Simulation summary

Formula	Symmetry	System	Functional	Remark	Result
Hf₄PdCu	Cmmm	-	DFT-PBEsol	-	K_0 140 GPa
Mn5Ga6	C2/m	-	DFT (r2SCAN)	-	maximum on-site magnetic moment 3.54 μ_B; magnetic polarization J 0.00 T; spin polarization ratio at the Fermi energy (absolute value) 0.00 %
alpha-Cu3V2O8	P-1	-	r2SCAN+U	without scattering by spins	r2SCAN+U phonon thermal conductivity in the a direction at 300 K from Boltzmann transport theory 3.22 W m⁻¹ K⁻¹; lattice thermal conductivity along the b axis at 300 K (BTE, r2SCAN+U) 2.15 W m⁻¹ K⁻¹; c-axis lattice thermal conductivity at 300 K from the Boltzmann transport equation with r2SCAN+U 3.20 W m⁻¹ K⁻¹; largest eigenvalue of κ_lat (r2SCAN+U, phonon BTE, T = 300 K) 4.08 W m⁻¹ K⁻¹; orientation-averaged κ_ph at 300 K with all elements monoisotopic (Boltzmann transport, r2SCAN with a Hubbard U correction) 2.85 W m⁻¹ K⁻¹
Sr₄PdO₆	R3̄c	(112̄0)-oriented surface	DFT (r2SCAN)	-	γ_surf 0.92 J/m²